Crystal	Symmetry	Case	Functional	Remark	Result
tetragonal Rh3Pt	P4/mmm	(110) surface, 3.8 Å thick layer	DFT (r2SCAN)	doubtful	DOS near E_F (about ±0.2 eV) 2.075 states/eV per atom
cubic AmP	Fm-3m	(001) surface, 11.2 Å thick layer	MS-B86bl	-	DOS near E_F (about ±0.2 eV) 1.621 states/eV per atom; spin polarization near the Fermi level 99.96 %; largest atomic spin magnetic moment 6.213 μB
tetragonal CaMgCu	P4/nmm	-	DFT (r2SCAN)	-	DOS near E_F (about ±0.2 eV) 0.567 states/eV per atom
orthorhombic CuZnBi	Cmcm	ultrathin sheet, 1-layer	DFT (LDA)	-	DOS near E_F (about ±0.2 eV) 0.252 states/eV per atom